Computed values

LiGaS2 (P3m1) by DFT-PBEsol -> bulk modulus B0 43 GPa